Simulation summary

rubidium strontium chromium fluoride RbSr₂Cr₂F₁₁ (I4/mmm) by r2SCAN+U => mean Bader charge on rubidium atoms 0.94 e, mean Bader charge on strontium atoms 1.75 e, mean Bader charge on chromium atoms 2.03 e, mean Bader charge on fluorine atoms -0.77 e
C17H12ClNO (P-1) by r2SCAN+rVV10 => mean C Bader volume 10.5 Å^3, mean H Bader volume 6.1 Å^3, mean O Bader volume 17.4 Å^3, mean N Bader volume 12.9 Å^3, mean Cl Bader volume 30.4 Å^3
yttrium manganese carbide YMn₂C₂ (Fddd) by r2SCAN meta-GGA => mean Y Bader volume 14.0 Å^3, mean Mn Bader volume 10.2 Å^3, mean C Bader volume 12.6 Å^3
Ni-Pt compound Ni₇Pt₃ (Pmm2) by r2SCAN meta-GGA => mean Bader charge on nickel atoms 0.15 e, mean Bader charge on platinum atoms -0.35 e
Sc5In3 (P63/mcm) by r2SCAN meta-GGA => V/N 23.9 Å³/atom
strontium dysprosium niobium oxide Sr₂DyNbO₆ (P2₁/c) by r2SCAN meta-GGA => valence-band hole effective mass at an angle of 2° to a 5.0 m_0, hole effective mass at 2° from the c* axis 6.3 m_0, hole eff. mass (b direction) 7.9 m_0
SrCo2SbN (Cmcm) by r2SCAN meta-GGA => bulk resistivity times mean free path along the axis where the product is largest 74.6 ×10⁻¹⁶ Ω m²
Mn-Co compound Mn₉Co₇ (Pm3̄m) by r2SCAN meta-GGA => modulus of rigidity 106 GPa, Young's modulus E 264 GPa, transverse contraction ratio 0.24, crystallographic density Dx 7.96 g/cm³, bulk modulus −V(∂P/∂V) 172 GPa, universal anisotropy index A^U 0.28
BaTiO3 (Amm2) by GW (G0W0 from r2SCAN) => calculated electronic band gap 4.02 eV; vs experiment: BaTiO3 (perovskite, P4mm): band gap 3.3 eV (approximate)
h-BN (P63/mmc) by r2SCAN+rVV10 => N quadrupolar coupling constant CQ (absolute value) 0.146 MHz, position of the highest-frequency peak in the nitrogen NQR spectrum 0.110 MHz
Y-Al compound Y₃Al₄ (Cmcm) by r2SCAN meta-GGA => CIELAB lightness 75, CIE a* -1, color parameter b* 3, chroma C* 3
C₁₅H₂₀O₃ (P1̄) by HSE06 hybrid DFT => calculated electronic band gap 5.25 eV
calcium lanthanum silicide CaLa₃Si₈ (P4̄m2) by r2SCAN meta-GGA => unscreened free-electron (Drude) plasma energy 4.05 eV, lowest bare plasma energy over all polarisations 3.10 eV, position of the lowest plasmon resonance 14.67 eV, localized surface plasmon resonance quality factor −ε1/ε2 at 633 nm 0.19, αs (opaque sample) 42 %, luminous transmittance of a 10 nm thick film 28 %
ordered Hf₀.₂Zr₀.₈ (Imma) by r2SCAN meta-GGA => calculated SOC-corrected band gap 0.00 eV
Ta₆CN₂ (P3̄1m) by r2SCAN meta-GGA (remark: metallic, and in good metals electrons carry most of the heat) => κe (Wiedemann–Franz, 300 K) 27 W/m-K, K/G 2.12, longitudinal acoustic velocity 5.58 km/s, shear-wave speed cs 3.00 km/s, mean sound speed 3.35 km/s, Debye characteristic temperature 420 K, minimum phonon thermal conductivity 1.1 W/m-K
B2 SmCd by r2SCAN meta-GGA => ε″ (interband, 0.5 eV) 25, ε″ (interband, 0.75 eV) 22, ε″ (interband, 1 eV) 24, ε″ (interband, 1.25 eV) 27, ε″ (interband, 1.5 eV) 19, ε″ (interband, 2 eV) 16
Tb(SeO₃)F (P2₁/m) by r2SCAN meta-GGA => conduction-band effective mass 26° off the bc-plane normal 1.4 m_0, electron m* (∥ b) 1.5 m_0, me* at 6° from [101̄] 4.6 m_0
Sr-Rh-Ga compound Sr₂Rh₃Ga (R3̄m) by r2SCAN meta-GGA => modulus of rigidity 41.6 GPa, Young's modulus E 110 GPa, transverse contraction ratio 0.32, crystallographic density Dx 8.01 g/cm³, bulk modulus −V(∂P/∂V) 103 GPa, universal anisotropy index A^U 0.32
rubidium actinium manganese selenide RbAcMnSe₃ (P2₁/m) by r2SCAN+rVV10 => mean Rb Bader volume 28.9 Å^3, mean Mn Bader volume 14.9 Å^3, mean Ac Bader volume 26.1 Å^3, mean Se Bader volume 41.4 Å^3
MoMnGaC (P63mc) by r2SCAN meta-GGA => real relative permittivity (n² − k²) at 633 nm 7.9, imaginary part of the dielectric function at 633 nm 23
C6H10O6 (C2) by r2SCAN+rVV10 shifted to the HSE06 gap => lowest photon energy with direct absorption coefficient α_dir ≥ 1 μm⁻¹ 6.08 eV, calculated absorption onset relative to the band gap 0.01 eV, lowest photon energy with direct absorption coefficient α_dir ≥ 10 μm⁻¹ 7.76 eV, coefficient of direct absorption for 589 nm light 0.00 per μm, ideal solar cell efficiency for a 0.5 μm thick absorber with direct absorption only 0.0 %
palladium indium sulfide Pd₂InS₃ (P3̄m1) by HSE06 hybrid DFT => calculated electronic band gap 0.00 eV
barium scandium chromium oxide BaScCr₂O₈ (P3̄m1) by r2SCAN+U => saturation magnetic polarisation Js 0.061 T, spin polarisation at the Fermi level 100 %
strontium gold antimonide Sr₂Au₂Sb (Immm) by r2SCAN+rVV10 => DOS at the Fermi level 0.40 per eV per atom